compound  space group  system  functional  band gap used in the calculation (HSE06 with spin-orbit coupling) [eV]
Al1 La3 S6  Cmc21, #36  -  r2SCAN's bands fitted to HSE06's (with spin-orbit coupling)  3.09
InGeTe3  R-3  temperature: 600, bands: hse06, carriers: electrons, doping: 19  r2SCAN's bands fitted to HSE06's (with spin-orbit coupling)  0.95
Ag2 Si1 Te4 Zn1  I-4, #82  -  r2SCAN's bands fitted to HSE06's (with spin-orbit coupling)  1.55
ZnGeAsP  I212121  -  r2SCAN's bands fitted to HSE06's (with spin-orbit coupling)  1.59
MgGeSb2  I-42d  -  r2SCAN's bands fitted to HSE06's (with spin-orbit coupling)  0.87
La2 O5 Sr2  Cmce, #64  -  r2SCAN's bands fitted to HSE06's (with spin-orbit coupling)  4.91
Au1 S2 Sc1  R-3m, #166  -  r2SCAN's bands fitted to HSE06's (with spin-orbit coupling)  2.06
Ag2 Cd1 S4 Si1  Pc, #7  temperature: 600, bands: hse06, carriers: electrons, doping: 19  r2SCAN's bands fitted to HSE06's (with spin-orbit coupling)  2.56
zinc-blende CdS  F-43m  -  r2SCAN's bands fitted to HSE06's (with spin-orbit coupling)  2.12
Cu1 O4 V1  Imma, #74  -  r2SCAN's bands fitted to HSE06's (with spin-orbit coupling)  1.88
Cu2S  P43212  temperature: 600, bands: hse06, carriers: electrons, doping: 19  r2SCAN's bands fitted to HSE06's (with spin-orbit coupling)  1.73
calcium ferrite-type strontium indate  -  -  r2SCAN's bands fitted to HSE06's (with spin-orbit coupling)  3.46
CuHg2AlS4  I-4  temperature: 600, bands: hse06, carriers: holes, doping: 19  r2SCAN's bands fitted to HSE06's (with spin-orbit coupling)  1.33
Al1 Cu2 In1 S1 Se3  P1, #1  -  r2SCAN's bands fitted to HSE06's (with spin-orbit coupling)  1.56
Ag2 Ge1 Mg1 S4  Pc, #7  temperature: 600, bands: hse06, carriers: electrons, doping: 19  r2SCAN's bands fitted to HSE06's (with spin-orbit coupling)  2.59
La3Cu3Bi4  I-43d  -  r2SCAN's bands fitted to HSE06's (with spin-orbit coupling)  0.26
CsLaZnTe3  Cmcm  -  r2SCAN's bands fitted to HSE06's (with spin-orbit coupling)  2.04
Na2Ga2GeS6  Fdd2  -  r2SCAN's bands fitted to HSE06's (with spin-orbit coupling)  3.89
Mg1 S2 Zn1  P-4m2, #115  -  r2SCAN's bands fitted to HSE06's (with spin-orbit coupling)  3.78
copper aluminum ditelluride  I-42d, #122  -  r2SCAN's bands fitted to HSE06's (with spin-orbit coupling)  2.05
Mg1 O3 Pb2  Pnma, #62  -  r2SCAN's bands fitted to HSE06's (with spin-orbit coupling)  2.53
Ag1 Ga1 S4 Zn2  I-42m, #121  -  r2SCAN's bands fitted to HSE06's (with spin-orbit coupling)  2.77
rutile-type silica  -  -  r2SCAN's bands fitted to HSE06's (with spin-orbit coupling)  7.66
beta-potassium silanide  Pnma, #62  -  r2SCAN's bands fitted to HSE06's (with spin-orbit coupling)  3.30
Ba4TiO6  R-3c  -  r2SCAN's bands fitted to HSE06's (with spin-orbit coupling)  4.14
Ag2 Be1 Ge1 O4  Pc, #7  temperature: 300, bands: hse06, carriers: holes, doping: 19  r2SCAN's bands fitted to HSE06's (with spin-orbit coupling)  2.27